{"formula": "L10 MnPd", "sg": "P4/mmm", "xc": "LDA", "density of states within about 0.4 eV of the Fermi energy [states/eV per atom]": 0.517, "largest atomic spin magnetic moment [Bohr magnetons]": 3.595, "experiment": "MnPd (CuAuI type, P4/mmm): ordered moment 4.4 μB (for Mn, 298 K, neutron diffraction)"}
{"formula": "GaZn2SbSO5", "sg": "P1, No. 1", "xc": "MACE-MPA-0+D3(BJ) (machine-learned potential)", "formation energy from the elements [eV per atom]": -1.46}